tetragonal Fe4Rh15Ir (space group P4/mmm, #123) was studied in r2SCAN, where its average volume per atom equals 13.6 Å³ per atom.